formula & space group & functional & elastic constant (C46) [GPa] \\
\hline
TaTeS & P21/m & r2SCAN+rVV10 & -7.2 \\